Computed values

Q: What does r2SCAN give for Sr2Pt6BSb (R-3m)?
A: The real part of the dielectric constant at a wavelength of 633 nm is -6.8 and the dielectric loss factor ε″ at 633 nm wavelength is 18.

Task: estimate the r2SCAN result for Zr4Cu2In5 (P2/m).
Answer: real part of the dielectric constant at a wavelength of 633 nm 2.5 and dielectric loss factor ε″ at 633 nm wavelength 24

Q: What does r2SCAN+rVV10 give for Ta5Se2 (I4/mmm)?
A: The real part of the dielectric constant at a wavelength of 633 nm is 1.0 and the dielectric loss factor ε″ at 633 nm wavelength is 19.

Task: estimate the r2SCAN result for La2IrPd3Ga4 (P-4m2).
Answer: real part of the dielectric constant at a wavelength of 633 nm -4.7 and dielectric loss factor ε″ at 633 nm wavelength 16

Task: estimate the r2SCAN+rVV10 result for TiSeS (P2/m).
Answer: real part of the dielectric constant at a wavelength of 633 nm 2.2 and dielectric loss factor ε″ at 633 nm wavelength 15

Q: What does r2SCAN give for Sr2AuIn (P4/mmm)?
A: The real part of the dielectric constant at a wavelength of 633 nm is -5.5 and the dielectric loss factor ε″ at 633 nm wavelength is 7.1.

Q: What does r2SCAN give for CaSc5S6 (C2/m)?
A: The real part of the dielectric constant at a wavelength of 633 nm is -4.1 and the dielectric loss factor ε″ at 633 nm wavelength is 1.8.

Q: What does r2SCAN give for AlTa3N4 (Pm-3m)?
A: The real part of the dielectric constant at a wavelength of 633 nm is -26 and the dielectric loss factor ε″ at 633 nm wavelength is 5.1.

Q: What does r2SCAN give for In2Ga3 (R-3m)?
A: The real part of the dielectric constant at a wavelength of 633 nm is -35 and the dielectric loss factor ε″ at 633 nm wavelength is 29.

Task: estimate the r2SCAN result for ScHf2Pd4Si4 (Immm).
Answer: real part of the dielectric constant at a wavelength of 633 nm 6.6 and dielectric loss factor ε″ at 633 nm wavelength 19

Q: What does r2SCAN give for PaPd6Tl (P4/mmm)?
A: The real part of the dielectric constant at a wavelength of 633 nm is 9.5 and the dielectric loss factor ε″ at 633 nm wavelength is 30.

Task: estimate the r2SCAN result for Sr4CaNb3O12 (Im-3m).
Answer: real part of the dielectric constant at a wavelength of 633 nm 3.2 and dielectric loss factor ε″ at 633 nm wavelength 0.23

Task: estimate the r2SCAN result for LaAu2Ga (P6_3/mmc).
Answer: real part of the dielectric constant at a wavelength of 633 nm -2.6 and dielectric loss factor ε″ at 633 nm wavelength 11

Q: What does r2SCAN give for MoRhPt3 (Cm)?
A: The real part of the dielectric constant at a wavelength of 633 nm is -5.7 and the dielectric loss factor ε″ at 633 nm wavelength is 48.

Task: estimate the r2SCAN result for CoCuZnGa (P4mm).
Answer: real part of the dielectric constant at a wavelength of 633 nm -4.7 and dielectric loss factor ε″ at 633 nm wavelength 15

Task: estimate the r2SCAN result for Ti3Rh2Pd3 (P-62m).
Answer: real part of the dielectric constant at a wavelength of 633 nm 3.7 and dielectric loss factor ε″ at 633 nm wavelength 21

Q: What does r2SCAN give for Pt2AuZn6 (C2/m)?
A: The real part of the dielectric constant at a wavelength of 633 nm is -9.6 and the dielectric loss factor ε″ at 633 nm wavelength is 17.

Task: estimate the r2SCAN result for YMg4Zn2 (Cmmm).
Answer: real part of the dielectric constant at a wavelength of 633 nm -11 and dielectric loss factor ε″ at 633 nm wavelength 26

Task: estimate the r2SCAN result for LaPt3Ga4 (P4/mmm).
Answer: real part of the dielectric constant at a wavelength of 633 nm -11 and dielectric loss factor ε″ at 633 nm wavelength 9.2

Task: estimate the r2SCAN result for Ba2Au4Ga3Al (P-4m2).
Answer: real part of the dielectric constant at a wavelength of 633 nm -11 and dielectric loss factor ε″ at 633 nm wavelength 23

Task: estimate the r2SCAN result for Y4Mg3Cu (P4/mmm).
Answer: real part of the dielectric constant at a wavelength of 633 nm -3.1 and dielectric loss factor ε″ at 633 nm wavelength 15

Q: What does r2SCAN give for Ca2AgZn4Si3 (P-4m2)?
A: The real part of the dielectric constant at a wavelength of 633 nm is 5.9 and the dielectric loss factor ε″ at 633 nm wavelength is 15.

Q: What does r2SCAN give for LaTiN2 (Pmmn)?
A: The real part of the dielectric constant at a wavelength of 633 nm is -0.16 and the dielectric loss factor ε″ at 633 nm wavelength is 5.7.

Task: estimate the r2SCAN result for YScAl2 (Fm-3m).
Answer: real part of the dielectric constant at a wavelength of 633 nm 1.3 and dielectric loss factor ε″ at 633 nm wavelength 31